Compound; System; Functional; Remark; Result
bare (110) face of tungsten; "reaction MoCl5 → MoCl4* + Cl* at a full inhibitor layer of methanethiol (bound by MeSH → CH3S* + ½ H2; 8.1 per nm²), less one molecule per cell,, 1.48 nm² cell, gas at 10 Pa"; transition-state theory on r²SCAN+rVV10; "not checked against measurements; each molecule is taken to wait as the bound ion; the adsorbed precursor is ionized, so this holds only at about one per cell; the reference layer relaxed to a lower form; with estimated vibrations"; "log10(ν / s⁻¹) of the reaction out of the adsorbed state at 400 °C 11.4; log10(k/s⁻¹) from the adsorbed state at 400 °C 2.6"
amorphous SiO2 surface with an OH density of 4.1 nm⁻²; "reaction O-H* + HfCpCl3 → O-Hf(C5H5)Cl2* + HCl (HfCpCl3 = trichloro(cyclopentadienyl)hafnium) at a full inhibitor layer of acetic acid (bound by AcOH + OH* → C2H3O2* + H2O; 3.4 per nm²), 1.45 nm² cell, gas at 10 Pa"; transition-state theory on r²SCAN+rVV10; "not checked against measurements; an unconfirmed saddle; one patch of a glass that a learned potential made; the slab has a lower form; with estimated vibrations"; "log10(ν / s⁻¹) of the reaction out of the adsorbed state at 250 °C 13.2; log10(k/s⁻¹) from the adsorbed state at 250 °C -1.1"
bare Ru(0001); "reaction [C5H14NSi]* + HfCp(OMe)3 → OMe* + [C5H14NSi]Hf(C5H5)(OMe)2* (HfCp(OMe)3 = (cyclopentadienyl)trimethoxohafnium) at a full inhibitor layer of (dimethylamino)trimethylsilane (bound by SiMe3(NMe2) → SiC5H14N* + ½ H2; 1.9 per nm²), 1.57 nm² cell, gas at 10 Pa"; transition-state theory on r²SCAN+rVV10; "not checked against measurements; an unconfirmed saddle; with estimated vibrations"; "log10(ν / s⁻¹) of the reaction out of the adsorbed state at 250 °C 8.4; log10(k/s⁻¹) from the adsorbed state at 250 °C -7.7"
a-Si3N4 with 4.3 NH2/nm² and 4.3 NH/nm²; "reaction [C2H2N3]* + Hf(NMe2)4 → NMe2* + [C2H2N3]Hf(NMe2)3 (Hf(NMe2)4 = tetrakis(dimethylamido)hafnium) at a full inhibitor layer of 1,2,4-triazole (bound by triazole + NH2* → C2H2N3* + NH3; 3.4 per nm²), less one molecule per cell,, 1.16 nm² cell, gas at 10 Pa"; transition-state theory on r²SCAN+rVV10; "not checked against measurements; its edge-sharing tetrahedra may be unusually reactive; one patch of a glass that a learned potential made; the slab has a lower form; with estimated vibrations"; "log10(ν / s⁻¹) of the reaction out of the adsorbed state at 250 °C 13.1; log10(k/s⁻¹) from the adsorbed state at 250 °C -6.3"
bare (111) face of copper; reaction CoCp2 → Co(C5H5)* + C5H5* (CoCp2 = bis(cyclopentadienyl)cobalt), 0.88 nm² cell, gas at 10 Pa; transition-state theory on r²SCAN+rVV10; "this method missed its lab check on sticking probabilities; a higher saddle may lie on the way; an unconfirmed saddle; with estimated vibrations"; "log10(ν / s⁻¹) of the reaction out of the adsorbed state at 250 °C 13.3; log10(k/s⁻¹) from the adsorbed state at 250 °C 1.8"
bare (110) face of molybdenum; "reaction Mo(NtBu)2(NMe2)2 → Mo(NtBu)2(NMe2)* + NMe2* (Mo(NtBu)2(NMe2)2 = bis(tert-butylimido)bis(dimethylamido)molybdenum) at a full inhibitor layer of trimethoxy(propyl)silane (bound by Si(nPr)(OMe)3 → SiC5H13O2* + CH2O* + ½ H2; 2.0 per nm²), less one molecule per cell,, 1.54 nm² cell, gas at 10 Pa"; transition-state theory on r²SCAN+rVV10; "not checked against measurements; from a constrained structure, not a true saddle; the inhibitors move aside, over an unknown barrier; the top may be a constrained point on the way into the layer; with estimated vibrations"; "log10(ν / s⁻¹) of the reaction out of the adsorbed state at 250 °C 9.9; log10(k/s⁻¹) from the adsorbed state at 250 °C -8.9"
amorphous HfO2 surface with an OH density of 6.7 nm⁻²; "reaction O-[C6H11]* + MoCl5 → O-MoCl4* + [C6H11]Cl at a full inhibitor layer of 3-hexyne (bound by hexyne + H* → C6H11*; 2.5 per nm²), 1.19 nm² cell, gas at 10 Pa"; transition-state theory on r²SCAN+rVV10; "not checked against measurements; an unconfirmed saddle; one patch of a glass that a learned potential made; the adsorbed precursor is ionized, so this holds only at about one per cell; with estimated vibrations"; "log10(ν / s⁻¹) of the reaction out of the adsorbed state at 400 °C 11.8; log10(k/s⁻¹) from the adsorbed state at 400 °C -0.5"